r²SCAN+rVV10 gives rubidium silver lead chloride (Rb3Ag2PbCl9) (P-3m1) a N(E_F) of 0.35 per eV per atom.
r2SCAN predicts that RbAu2In2 (C2/m) has a N(E_F) of 0.33 per eV per atom.
r2SCAN gives NiRu2PtAl4 (R-3m) a N(E_F) of 0.37 per eV per atom.
r2SCAN gives Sc3Zn2Ga (P4/mmm) a N(E_F) of 0.73 per eV per atom.
r²SCAN+rVV10 predicts that Sr2La4As3O2 (I4/mmm) has a N(E_F) of 0.21 per eV per atom.
r2SCAN gives intermetallic Mg4RuGa5 (I4mm) a N(E_F) of 0.17 per eV per atom.
r2SCAN predicts that titanium selenide (TiSe) (Pnma) has a N(E_F) of 0.26 per eV per atom.
r2SCAN predicts that intermetallic Sc2Co2Zn (C2/c) has a N(E_F) of 0.54 per eV per atom.
r2SCAN gives Mg2Pd5Zn (Pbam) a N(E_F) of 0.26 per eV per atom.
r2SCAN gives CuSeF (Pmn21) a N(E_F) of 0.30 per eV per atom.
r²SCAN+rVV10 predicts that Sn4SbSeS2 (P2/m) has a N(E_F) of 0.34 per eV per atom.
r2SCAN gives Cs(Cl2)(NO3)2 (P-1) a N(E_F) of 0.50 per eV per atom.
r2SCAN gives Zr2Co2Ag (P4/mbm) a N(E_F) of 0.68 per eV per atom.
r2SCAN predicts that tungsten cobalt boride (W2Co21B6) (Fm-3m) has a N(E_F) of 0.76 per eV per atom.
r2SCAN gives intermetallic TbMgNi (Cmcm) a N(E_F) of 0.64 per eV per atom.
r2SCAN predicts that intermetallic ScAu2Sn (Cmcm) has a N(E_F) of 0.27 per eV per atom.